r2SCAN predicts that Ru migration by the vacancy mechanism in VN (space group P-6m2) (on V's site, paired with a vacancy of V) has a net atomic charge of Ru from Bader analysis, lowest-energy state of 0.92 e, a m_Ru, lowest-energy state of 0.04 μB, a relaxation volume Ω_rel of the lowest-energy state of 0.1 Å^3 and a closest Ru-N contact in the lowest-energy structure of 2.06 angstrom.
r2SCAN predicts that the C(i) defect in alpha-quartz GeO2 (space group P3121) (in the lowest form on its migration path) (remark: a rival form or path lies close; not checked against measurements) has an algebraically smallest eigenvalue of P_ij, the elastic dipole tensor, in the 0 charge state (positive if the crystal expands) of 0.7 eV, an intermediate eigenvalue of the elastic dipole tensor in charge state 0 (positive for lattice expansion) of 5.4 eV and a maximum eigenvalue of the elastic dipole tensor P_ij for q = 0 (positive = expansive) of 7.6 eV.
rev-vdW-DF2 gives an ordered monolayer of the alkyne C6H10 (R-C≡CH → RCC* + ½ H2, R = butyl) on clean W(110) (4.04 molecules per nm², 2 per cell) (remark: this kind of calculation missed its lab check; such tilts were far too large) an average tilt of the tails away from the perpendicular to the surface of 45.5 deg.
transition-state theory on optB88-vdW//r²SCAN+rVV10 predicts that the reaction H2 → H* + H* on clean Cu(111) (0.88 nm² cell, gas at 10 Pa) (remark: r2SCAN+rVV10 missed its lab check on barriers; assumes that the H is carried off) has a log10 of the net turnover frequency in s⁻¹ at 150 °C, neglecting competing reactions of -3.8, a log10 of the net turnover frequency in s⁻¹ at 250 °C, neglecting competing reactions of -2.5, a log10 of the net turnover frequency in s⁻¹ at 350 °C, neglecting competing reactions of -1.6 and a log10 of the net turnover frequency in s⁻¹ at 450 °C, neglecting competing reactions of -0.9.
ωB97M-V/C-PCM//B3LYP-D4 predicts that HO2⁻ oxidation of the germanium–hydrogen bond of GeH2(GeH3)-H, a cluster representing germanium, in aqueous medium (3 further explicit waters, etchant at 1 mol/L, one-step oxidation) (remark: this method missed its lab check; the change with temperature is unreliable; B3LYP-D4 and ωB97M-V disagree, so the saddle may be misplaced; probably too high, as this functional overestimates saddles with a long O-O bond; ωB97M-V's barriers for Ge and SiGe are far above those from measured etch rates) has a log10 of the reaction rate per bond in 1/s from the Eyring equation at 80 °C with 1 M etchant of -10.9.
transition-state theory on HSE06-D3(BJ)//r²SCAN+rVV10 predicts that the reaction O-[C4H12NSi]* + Hf(MeCp)2Me2 → O-Hf(MeCp)2Me* + [C4H12NSi]Me (Hf(MeCp)2Me2 = dimethylbis(methylcyclopentadienyl)hafnium) at a full inhibitor layer of bis(dimethylamino)dimethylsilane (bound by SiMe2(NMe2)2 + H* → SiC4H12N* + C2H7N; 2.1 per nm²), less one molecule per cell, on OH-terminated amorphous SiO2 (4.1 OH nm⁻²) (1.45 nm² cell, gas at 10 Pa) (remark: not checked against measurements; a higher saddle may lie on the way; from a constrained structure, not a true saddle; one patch of a glass that a learned potential made; the reference layer relaxed to a lower form; the slab has a lower form; the true top may be higher; with estimated vibrations) has a log10 of the net turnover frequency in s⁻¹ at 150 °C, neglecting competing reactions of -26.5, a log10 of the net turnover frequency in s⁻¹ at 250 °C, neglecting competing reactions of -22.0 and a log10 of the net turnover frequency in s⁻¹ at 350 °C, neglecting competing reactions of -18.8.
LC-ωPBE-D3(BJ)/SMD//B3LYP-D4 gives the aqueous cleavage of the Sn-O bond of Sn(OH)3-OIn(OH)2(H2O) (a cluster model of an oxide of In, Ga, Zn or Sn, such as IGZO or ITO) by HF (3 further explicit waters, etchant at 1 mol/L, a path on which the metal first binds the new group) (remark: this method missed its lab check; includes the metal's uptake of water; the metal may hold too few waters; forms with a further bridge, which can be much lower, were left out) a Gibbs free energy of the reactant complex relative to the separated reactants at 25 °C of -79.6 kJ/mol, a ΔG‡(TS1) vs. separated reactants (Sn–F formation, 25 °C) of -59.7 kJ/mol, a free energy at 25 °C of the intermediate with the bond unbroken and a new non-aqua ligand on the metal centre, relative to the isolated reactants of -120.7 kJ/mol, a Gibbs free energy of TS2 (Sn–O bond cleavage) relative to the separated reactants at 25 °C of -67.5 kJ/mol and a Gibbs free energy of the product complex relative to the separated reactants at 25 °C of -73.6 kJ/mol.
r²SCAN + a Boltzmann size-effect model predicts that Pt2Mo-type VNi2 (space group Immm) ((110) top surface, current along [1-10], single crystal with fully diffuse surfaces) (remark: not checked against measurements; its bulk resistivity comes from a calculation that missed its lab check) has a thin-film resistivity at 295 K and 5 nm thickness of 18.9 uOhm cm, a thin-film resistivity at 295 K and 10 nm thickness of 15.5 uOhm cm and a thin-film resistivity at 295 K and 20 nm thickness of 13.8 uOhm cm.
PBE0-D3(BJ)//ωB97X-D3(BJ) gives the gas-phase ligand-exchange reaction CuCl + AlI3 → CuI + AlClI2 (remark: not checked against measurements) an enthalpy of reaction at 298 K of -51.4 kJ/mol.
optB88-vdW//r²SCAN+rVV10 gives the reaction MoO2Br2 → MoO2Br* + Br* (with one of the surface's OH pulled off it and onto the Mo) on Cu2O(100) with 5.6×10¹⁴ cm⁻² bridging OH (copper native oxide model) (1.43 nm² cell) (remark: not checked against measurements) a reaction energy with the products still adsorbed, referenced to the separated reactants of -1.64 eV.
scalar-relativistic MP2 predicts that the S–Fe pair (neutral atoms, isolated) (lowest electronic state found, classical scattering by the repulsive part of the potential, by centre-of-mass energy) (remark: not checked against measurements; far from CCSD(T), as second order isn't enough) has a transport cross section at 100 eV of 2.84 Å², a transport cross section at 300 eV of 1.77 Å², a transport cross section at 1000 eV of 0.901 Å² and a transport cross section at 3000 eV of 0.420 Å².
r²SCAN+rVV10 predicts that the reaction Si-CH3 + HCl → Si-Cl + CH4 of one molecule with one Si-CH3 bond in Si30C10O55H30 supercell representing OSG (SiCOH) with 1 terminal methyl per 3 Si (at one 1.84 Å bond picked for a low transition state, with the attacked Si bonded to 3 O and 1 C, and the leaving C to 3 H and 1 Si at angles of 110°, 111° and 112° to the bond, in the product) (remark: the glass is a bond-switching model) has a distance from the molecule-derived Cl to the attacked Si site of 2.03 angstrom.
PBEsol predicts that B-doped wurtzite Al0.75Sc0.25N with B on 8.33% of cation sites (stress-free, one quasi-random Al32Sc12B4N48 cell, single domain) (remark: not checked against measurements) has a second-order elastic constant C11 of 284 GPa, a second-order elastic constant C12 of 135 GPa, a second-order elastic constant C13 of 119 GPa, a second-order elastic constant C33 of 220 GPa and a second-order elastic constant C44 of 94 GPa.
r²SCAN+rVV10 gives one Cl2 molecule in amorphous hydrogenated silicon carbonitride (a-SiCN:H) containing 21 at.% hydrogen (Si46N32C26H28 model) (at one cell's lowest site, centred 1.77 Å from the nearest atom of the undisturbed glass, closest contact Cl to H 1.93 Å) (remark: not checked against measurements; the glass is a bond-switching model; for the intact gas, which may also react with the glass) an incorporation energy E_inc (free-gas reference, negative means bound) of 0.78 eV and a zero-point energy correction to the solution energy of 0.05 eV.
ωB97M-V//ωB97X-D3(BJ) gives gaseous ZrF(OH)3 (name: fluorotrihydroxozirconium) an energy change of the cation on relaxation from the neutral geometry of -0.76 eV.
PBE0-D3(BJ)//ωB97X-D3(BJ) predicts that gaseous SiH2Br2 (name: dibromosilane) (remark: an electronic state is unsure) has a vertical ionization potential of 10.50 eV.